| Crystal | Space group | System | Functional | Remark | Calculated band gap [eV] | measured |
|---|---|---|---|---|---|---|
| NiMnSc2O6 | P21/c | - | HISS | not the ground state | 3.88 | - |
| cobalt digermanide (CoGe2) | C2/m | - | HSE06 | - | 0.00 | CoGe2 (phase not stated): band gap 0 eV (metallic, no gap) |
| MoTi2Sb | P4/mmm | (110) face, 4.8 Å film | GGA-PBEsol | - | 0.00 | - |
| Ga3Zn3Hf | R-3m | - | GGA-PBEsol | - | 0.00 | - |